Computed values

rhombohedral LiIrPd3Zn3 (10-11) (R-3m) by the study of adsorption in BEEF-vdW (on RPBE's structures) -> BEEF-vdW ensemble uncertainty in the C adsorption energy 0.38 eV